Computed values

- BiFe₂O₆Ti [R3]: CHGNet 0.3.0 (machine-learned potential) lowest Γ-point phonon frequency excluding acoustic modes (imaginary reported as negative) 87.06 cm-1
- MgBi2HfO6 [R3]: MACE-MPA-0 (machine-learned potential) lowest Γ-point phonon frequency excluding acoustic modes (imaginary reported as negative) 70.90 cm-1
- GaBP2 [R3m], +1.6% biaxial strain in the (0001) plane: PBEsol+D3(BJ) lowest Γ-point phonon frequency excluding acoustic modes (imaginary reported as negative) 116.7 cm-1
- Mg2TiO4 [P-3m1]: DFT (PBEsol) lowest Γ-point phonon frequency excluding acoustic modes (imaginary reported as negative) 89.60 cm-1
- CdMg₃O₆Zn₂ [P3m1]: MACE-MPA-0 (machine-learned potential) lowest Γ-point phonon frequency excluding acoustic modes (imaginary reported as negative) 45.40 cm-1
- In₂LaSn [P4/mmm]: MACE-MPA-0 (machine-learned potential) lowest Γ-point phonon frequency excluding acoustic modes (imaginary reported as negative) 30.66 cm-1
- NbSi₂Ti [R3̄m]: SevenNet-l3i5 (machine-learned potential) (remark: doubtful: it relaxed to a cell whose proportions differ from the given one's by over 8%) lowest Γ-point phonon frequency excluding acoustic modes (imaginary reported as negative) 182.1 cm-1
- Ge2HfSnO6 [I4/m]: MACE-MPA-0 (machine-learned potential) lowest Γ-point phonon frequency excluding acoustic modes (imaginary reported as negative) -244.4 cm-1
- tetragonal zirconia, under 2 GPa: MACE-MPA-0+D3(BJ) (machine-learned potential) lowest Γ-point phonon frequency excluding acoustic modes (imaginary reported as negative) 69.01 cm-1
- Sc3Si2Cl [P-3m1]: DFT (PBEsol) lowest Γ-point phonon frequency excluding acoustic modes (imaginary reported as negative) 108.8 cm-1
- CGe₃Ti₄ [P4̄3m]: PET-MAD-S 1.6 (machine-learned potential) lowest Γ-point phonon frequency excluding acoustic modes (imaginary reported as negative) -74.98 cm-1
- CdSeTeZn [R3m], (101̄0)-plane biaxial strain: +2.4%, cell clamped out of plane: Stillinger-Weber (force field) lowest Γ-point phonon frequency excluding acoustic modes (imaginary reported as negative) 67.78 cm-1
- CSnTiV [P3m1]: PET-OMat-S (machine-learned potential) lowest Γ-point phonon frequency excluding acoustic modes (imaginary reported as negative) 39.85 cm-1
- CuPdSn₂ [P3̄m1]: DFT (PBE) lowest Γ-point phonon frequency excluding acoustic modes (imaginary reported as negative) 108.2 cm-1
- C₃Ge₅ [P4̄3m]: SCAN lowest Γ-point phonon frequency excluding acoustic modes (imaginary reported as negative) 142.9 cm-1
- Sr2HfRuO6 [I4/m]: MACE-MPA-0 (machine-learned potential) lowest Γ-point phonon frequency excluding acoustic modes (imaginary reported as negative) -36.21 cm-1